First-principles data

Within r2SCAN+rVV10, Y<sub>2</sub>ZnS<sub>4</sub> thiospinel is found to have a magnetic moment of 0.00 μB per atom.

Ag<sub>2</sub>MgGeO<sub>4</sub> in I-4, tetragonal was studied in DFT (r2SCAN), where its density equals 5.70 g/cm³, its energy above competing phases equals 42 meV/atom and its cohesive energy equals 4.32 eV/atom.